Within DFT-PBE, a neutral N interstitial in WIr3O8 (space group Immm) (24-atom cell) is found to have a max. displacement of host atoms of 1.282 Å. A neutral O vacancy (next to 1 Al) in Al4SnO8 (space group C2/m) (26-atom cell) was studied in DFT-PBEsol, where its max. displacement of host atoms equals 0.102 Å.